Formula	Symmetry	System	Functional	Remark	Result
gallium mononitride	-	substitutional F impurity at the N site adjacent to a substitutional Zn impurity at the Ga site, charge +1, atom: N with 3 Ga at 1.91 to 1.93 Å and 1 Zn at 1.95 Å, 1.9 Å from the defect	r2SCAN ΔSCF	such values missed their lab check	core-level N 1s binding-energy shift (relative to the perfect crystal) 0.05 eV; initial-state part of the N 1s shift (relative to the perfect crystal) 0.05 eV; final-state (screening) part of the N 1s shift (relative to the perfect crystal) 0.00 eV
orthorhombic rhodium monosilicide	Pnma	Cl(i) diffusion, kick-out configuration with Cl in place of Si at the energy minimum, transport along the fastest axis [010]	PBEsol + harmonic transition-state theory on rescaled r2SCAN geometries and vibrations	not checked against measurements; the small cell strains the saddle, raising its energy; the barrier for three-dimensional diffusion is at rougher settings; one hop wasn't confirmed by a DFT saddle, so a barrier may be higher; most of the impurity would be trapped at vacancies, so a measured diffusivity would be lower	log10 of the diffusivity in m²/s (100 °C) -20.6; log10 of the diffusivity in m²/s (400 °C) -14.3; log10 of the diffusivity in m²/s (800 °C) -11.3; activation energy of diffusion (Arrhenius slope at 400 °C) 1.05 eV; log10 of the diffusion prefactor D0 in m²/s (400 °C) -6.4
amorphous GaZnO_x (Ga/Zn = 2/1)	-	Zn atom (bonded to 5 O; 2.97 Å from the defect) at an O vacancy holding one H (charge -1; as H on metal; the missing O was bonded to 2 Ga and 1 Zn; nearest metals Ga at 1.7 Å, Zn at 2.0 Å, Ga at 2.5 Å, Zn at 3.0 Å and Ga at 3.1 Å)	r²SCAN	such values missed their lab check; a learned potential made the glass; metals trap two of the electrons	quadrupole coupling C_Q of ⁶⁷Zn -15.2 MHz; field-gradient asymmetry η 0.64
amorphous In-Ga-Zn oxide (In:Ga:Zn = 2:1:2)	-	Zn atom (bonded to 5 O; 3.86 Å from the defect) at an O vacancy holding one H (charge -1; as H on metal; the missing O was bonded to 1 In, 1 Ga and 1 Zn; nearest metals Ga at 1.8 Å, Zn at 1.9 Å, Zn at 2.5 Å, In at 2.7 Å and Ga at 3.6 Å)	r²SCAN	such values missed their lab check; a learned potential made the glass; it may ionize in a larger cell; metals trap two of the electrons, and in HSE06 such forms are almost never as stable as charge +1; the sign means little, as η is near 1	quadrupole coupling C_Q of ⁶⁷Zn 8.9 MHz; field-gradient asymmetry η 0.96
solid Fe(tBu-dad)2	-	molecular crystal, space group Pnma, Z = 4	r2SCAN+rVV10//rev-vdW-DF2	the same calculation in rev-vdW-DF2 missed its lab check on differences between like compounds	static sublimation energy (no vibrations) 131.7 kJ/mol; sublimation enthalpy at 298 K (estimated as the static energy minus 2RT) 126.7 kJ/mol
the reaction SiH3Cl* → SiH2Cl* + H* on Si-terminated IrSi(011) (axes b < a < c) precovered with 8.9 Cl per nm²	-	1.57 nm² cell	rev-vdW-DF2	not checked against measurements; the layer rearranges into a higher form than its reference, and a lower one may exist	reaction energy (each species adsorbed separately) -1.15 eV
bare Cu(100)	-	ordered monolayer of the amine C10H6F17N (R-NH2 → RNH2*, R = 1H,1H,2H,2H-perfluorodecyl), 2.63 molecules per nm², 1 per cell	rev-vdW-DF2	this kind of calculation missed its lab check; such tilts were far too large	tilt of the tails from the surface normal 51 degrees
Rh(acac)3(a) + O(a) = Rh(acac)2(a) + CH3C(O)2CHC(CH3)O(a) on Rh(100)	-	acac: acetylacetonate	rev-vdW-DF2	this method puts whole depositions too far uphill	reaction energy (each species adsorbed separately) -1.20 eV
reaction Cu(P(CH3)3)(Cp)* → Cu(Cp)* + P(CH3)3* on Al-terminated θ-CuAl2(001) precovered with 3.3 (Cp) per nm²	-	slab cell with a surface area of 1.83 nm²	RPBE//rev-vdW-DF2	the barrier may be far too high, as the path may not begin at the reactant's lowest pose; the layer rearranges into a higher form than its reference, and a lower one may exist; the search may have missed a lower arrangement of the layer; it binds differently on the clean surface	energy of the transition state less that on the clean surface, both relative to the gas 2.80 eV
SiC	F-43m	Be on Si's site at the C core of the 90° Shockley partial, Burgers vector 1/6⟨112⟩, line along ⟨110⟩, glide plane (111), core structure: glide set, with the double-period reconstruction, one defect per 12.3 Å of line	HSE06 on r2SCAN geometries	the same calculation in r2SCAN missed its lab check in Si	binding energy to the dislocation (positive if they attract, Fermi level at mid-gap, charge 0 at the core and -1 in the bulk) 1.27 eV; binding energy to the dislocation (positive if they attract, charge 0) 2.13 eV; binding energy to the dislocation (positive if they attract, charge -1) 1.20 eV; binding energy to the dislocation (positive if they attract, charge -2) 0.37 eV
gas-phase dissociation ScCl3(PMe3)⁺ → ScCl2(PMe3) + Cl⁺	-	-	ωB97M-V//ωB97X-D3(BJ)	not checked against measurements	dissociation energy at 0 K 9.44 eV
β-gallium sesquioxide	C2/m	substitutional Fe impurity at the Ga site adjacent to a substitutional S impurity at the O site, charge +2, spin 5/2, on the O site with 3 Ga at a mean 1.91 Å and the Ga site with 6 O at a mean 2.00 Å, about C1 symmetry, nucleus: Ga with 4 O at 1.84 to 1.86 Å, 3.37 Å from the atom with the most spin	r2SCAN on HSE06 geometries	-	net spin on the atom (in its Voronoi cell) 0.008 electrons